polar orthorhombic Hf<sub>0.5</sub>Zr<sub>0.5</sub>O<sub>2</sub> (space group 29) with cation-site Gd at 6.25% and compensating O vacancies on 1.56% of the O sublattice, clamped to the polar phase's (001) plane at -3% biaxial strain, in its own lowest orientation, one quasi-random Hf15Zr15Gd2O63 cell; r²SCAN+rVV10; effective coordination number of O 3.4; mean bond length of O 2.131 Å
Cu (Fm-3m), Rh on Cu's site; RPBE + defect scattering theory; residual resistivity in the dilute limit 3.51 μΩ cm per at.%
MoO(NH<sub>3</sub>)(ad) → Mo(NH<sub>2</sub>)(OH)(ad) step on the Mo/N termination of β-Mo<sub>2</sub>N(001); harmonic transition-state theory on RPBE//rev-vdW-DF2 (remark: the program warned about an electronic state); log10 of the backward rate constant in s⁻¹ (300 °C) 1.5
an isolated pair of neutral Ne and Ga atoms, lowest electronic state found, spin-unrestricted; scalar-relativistic r²SCAN; expectation value of S² (0.15 Å apart) 0.76; expectation value of S² (0.2 Å apart) 0.76; expectation value of S² (0.25 Å apart) 3.75; expectation value of S² (0.3 Å apart) 0.75; expectation value of S² (0.35 Å apart) 0.75; expectation value of S² (0.4 Å apart) 0.75
a-InGaZnO<sub>4</sub> (low density, 5.53 g/cc), O atom (bonded to 3 In and 1 Zn; to 2 In and 1 Zn without the defect; 3.01 Å from the defect) at an O vacancy holding two H (charge 0; as two H on metals; the missing O was bonded to 1 In, 1 Ga and 1 Zn; nearest metals Zn at 2.6 Å, In at 2.6 Å, Ga at 2.7 Å, Zn at 2.9 Å and Zn at 3.2 Å); HSE06 on r²SCAN geometries (remark: such values missed their lab check; a learned potential made the glass); quadrupole coupling C_Q of ¹⁷O -3.53 MHz
polar o-phase of ZrO<sub>2</sub> (space group Pca2_1) doped with Mo at 6.25% of cation sites and charge-balanced by vacancies on 3.12% of cation sites, stress-free, one quasi-random Zr29Mo2O64 cell, uniform polarization reversal through the tetragonal structure; GGA-PBEsol (remark: the same calculation in r2SCAN+rVV10 missed its lab check; real films switch at far lower fields); intrinsic coercive field from the path's steepest slope (forward) 9.9 MV/cm; intrinsic coercive field from the path's steepest slope (backward) 7.1 MV/cm
a-In<sub>2</sub>O<sub>3</sub>, In atom (bonded to 5 O; 3.37 Å from the defect) at an O vacancy (charge +2; the missing O was bonded to 3 In; nearest metals In at 2.1 Å, In at 2.5 Å, In at 3.3 Å, In at 3.4 Å and In at 3.5 Å); r²SCAN (remark: such values missed their lab check, which had only other elements; a learned potential made the glass; includes a lasting rearrangement of the glass); quadrupole coupling C_Q of ¹¹⁵In 293 MHz; field-gradient asymmetry η 0.23
a-In–Ga–Zn–O with cation ratio In:Ga:Zn = 4:2:3, O atom (neighbours Ga at 1.88 Å (which has 4 O), Zn at 1.97 Å (4 O), Zn at 2.08 Å (4 O), In at 2.18 Å (6 O)), defect-free, quenched sample 5; LAK ΔSCF on r²SCAN geometries (remark: not checked against measurements; a learned potential made the glass); core-level O 1s binding-energy shift (relative to its element's mean in the defect-free film) 0.36 eV
wurtzite GaN (P63mc), As on N's site, neutral, 1e20 defects/cm³, averaged over directions; PBEsol (partly with r²SCAN force constants) + T-matrix and Boltzmann transport (remark: the same calculation in r2SCAN missed its lab check); lattice thermal conductivity at 300 K (free paths limited by boundaries to 20 nm) 16.0 W/(m K); lattice thermal conductivity at 300 K (free paths limited by boundaries to 100 nm) 35.1 W/(m K); lattice thermal conductivity at 300 K (free paths limited by boundaries to 1000 nm) 66.9 W/(m K)
dipolar dissociation (DD) channel e⁻ + ZrCl<sub>2</sub>(NH<sub>2</sub>) → [NH<sub>2</sub>]⁻ + [ZrCl<sub>2</sub>]⁺ + e⁻ (gas phase); ωB97M-V//ωB97X-D3(BJ) (remark: not checked against measurements); thermochemical threshold energy at 0 K 11.09 eV
Cu<sub>2</sub>O(100) slab with 5.6 bridge-bonded OH per nm² (native Cu oxide model), reaction [C2H5O]* + Hf(NMe2)4 → NMe2* + [C2H5O]Hf(NMe2)3 (Hf(NMe2)4 = tetrakis(dimethylamido)hafnium) at a full inhibitor layer of ethanol (bound by EtOH + OH* → C2H5O* + H2O; 5.6 per nm²), 1.43 nm² cell, gas at 10 Pa; transition-state theory on HSE06-D3(BJ)//r²SCAN+rVV10 (remark: not checked against measurements; a higher saddle may lie on the way; from a constrained structure, not a true saddle; in the adsorbed product the ligand only bridges to the surface; with estimated vibrations); log10 of the net rate per site in s⁻¹, ignoring competing reactions (150 °C) -27.8; log10 of the net rate per site in s⁻¹, ignoring competing reactions (250 °C) -23.5; log10 of the net rate per site in s⁻¹, ignoring competing reactions (350 °C) -20.6
bare TiN(100), reaction [C4H9O3P]H* + Ru(EtCp)(dmpd) → [C4H9O3P]Ru(EtCp)* + Hdmpd (Ru(EtCp)(dmpd) = (2,4-dimethylpentadienyl)(ethylcyclopentadienyl)ruthenium) at a full inhibitor layer of butylphosphonic acid (bound by BuPO3H2 → PC4H10O3* + ½ H2; 5.6 per nm²), 1.78 nm² cell, gas at 10 Pa; transition-state theory on rev-vdW-DF2//r²SCAN+rVV10 (remark: not checked against measurements; from a constrained structure, not a true saddle; its electronic state is in doubt; the final products' energy is unknown; with estimated vibrations); log10 of the net rate per site in s⁻¹, ignoring competing reactions (150 °C) -103.3; log10 of the net rate per site in s⁻¹, ignoring competing reactions (250 °C) -83.8; log10 of the net rate per site in s⁻¹, ignoring competing reactions (350 °C) -70.6
6-atom Co cluster on the bare MgO(100) surface, lowest form found, unreacted with the surface; GGA-PBEsol (remark: the same calculation in r2SCAN+rVV10 missed its lab check; a cluster changed between flat and heaped in this method; the flat form isn't level); binding energy per atom against isolated adatoms (positive if bound) 2.15 eV; energy to detach one atom as an isolated adatom 3.37 eV; energy per atom relative to the bulk metal 2.12 eV; binding energy per atom against free atoms (positive if bound) 3.70 eV; energy to split into adsorbed clusters of 4 and 2 atoms 3.41 eV; energy to split into adsorbed clusters of 3 and 3 atoms 3.69 eV
a-In–Ga–Zn–O with cation ratio In:Ga:Zn = 2:1:2, In atom (bonded to 6 O; 2.67 Å from the defect) at interstitial H (charge +1; as a hydroxyl; nearest metals In at 2.6 Å, In at 2.7 Å, Zn at 2.7 Å, Zn at 2.8 Å and Zn at 3.0 Å); r²SCAN (remark: such values missed their lab check, which had only other elements; a learned potential made the glass); quadrupole coupling C_Q of ¹¹⁵In 143 MHz; field-gradient asymmetry η 0.48
gas-phase reaction e + CoH(CO) → CO⁺ + CoH + 2e; B2GP-PLYP-D3(BJ)//ωB97X-D3(BJ) (remark: not checked against measurements; the double hybrid and the other functionals disagree; spin-contaminated; an electronic state is unsure); thermochemical threshold energy at 0 K 16.38 eV
GeMoZr (No. 62), r2SCAN structure, axes b < a < c; LAK + Boltzmann transport with a constant mean free path (remark: not checked against measurements); transverse orbital magnetoresistance Δρ/ρ (averaged over three axes, with field times mean free path at 100 T nm) 3.2 %; transverse orbital magnetoresistance Δρ/ρ (averaged over three axes, with field times mean free path at 1000 T nm) 82 %; longitudinal orbital magnetoresistance Δρ/ρ (averaged over three axes, with field times mean free path at 100 T nm) 1.3 %; longitudinal orbital magnetoresistance Δρ/ρ (averaged over three axes, with field times mean free path at 1000 T nm) 27 %